Calculated properties

Task: estimate the r2SCAN result for an O atom (bonded to 2 Ga and 2 Zn at 1.83 to 2.13 Å) in gallium zinc oxide (amorphous, 1 Ga per 2 Zn) (melt-quench model no. 1, without defects) (remark: such values missed their lab check; a learned potential made the glass).
Answer: ¹⁷O quadrupole coupling C_Q (eQV_zz/h) -2.60 MHz and η (EFG) 0.81

Q: What does scalar-relativistic LDA give for an isolated pair of neutral Fe and Co atoms (lowest electronic state found, head-on collision, by centre-of-mass energy) (remark: not checked against measurements)?
A: The r$_{min}$ at 1 eV is 1.435 Å, the r$_{min}$ at 3 eV is 1.382 Å, the r$_{min}$ at 10 eV is 1.260 Å, the r$_{min}$ at 30 eV is 1.098 Å, the r$_{min}$ at 100 eV is 0.899 Å and the r$_{min}$ at 300 eV is 0.705 Å.

Q: What does r²SCAN-D4//PBE0-D3(BJ) give for the gas-phase reaction MgCl(NEt2) → MgCl + NEt2 (remark: not checked against measurements)?
A: The bond dissociation enthalpy at 298 K is 267.8 kJ mol⁻¹.

Task: estimate the r²SCAN + SOC + Boltzmann transport with a constant mean free path result for Ti2GeC MAX phase (P63/mmc) (r2SCAN structure) (remark: not checked against measurements).
Answer: transverse orbital magnetoresistance Δρ/ρ at Bλ = 100 T nm (averaged over three axes) 3.3 %, transverse orbital magnetoresistance Δρ/ρ at Bλ = 1000 T nm (averaged over three axes) 58 %, orbital Δρ$_∥$/ρ$_0$ averaged over three axes at Bℓ = 100 T·nm 0.27 % and orbital Δρ$_∥$/ρ$_0$ averaged over three axes at Bℓ = 1000 T·nm 4.4 %